DFT results

[PBE] Ga4SbAs3 in P-43m: formation energy = -0.28 eV per atom